I2Lu4O5 (P-4m2, No. 115) | r2SCAN | density 8.07 g/cm^3 | energy relative to the most stable decomposition products 131 meV per atom | atomisation energy per atom 6.31 eV per atom
FNi2O4V (I41/amd, No. 141) | r2SCAN+U | max. atomic moment 1.69 μB | Js 0.00 T | min(E_non-FM) − EFM -16.1 meV per magnetic atom
BiLiSr (Pnma, No. 62) | r2SCAN+rVV10 | V/N 29 Å³ per atom
TlCl (Cmcm) | r2SCAN+rVV10 | E_form -1.2 eV per atom; vs experimental value: TlCl (Pm-3m): formation enthalpy = -49.37 kcal/mol (298 K)
SrLa2MnS5 (I4/mcm) | r2SCAN | max. atomic moment 3.96 μB | Js 0.00 T | min(E_non-FM) − EFM -28.4 meV per magnetic atom
K2Ni3Te4 (Fmmm, No. 69) | r2SCAN | V/N 28 Å³ per atom
RbFeF4 (P4/mmm) | r2SCAN+U | current spin polarization along the optimal direction 0.0 % | maximum altermagnetic splitting ΔE_max 0.00 eV | average AM spin splitting 0.000 eV
V5SnC3H (Pmn21) | PBE | shear modulus 108 GPa | modulus of elasticity 276 GPa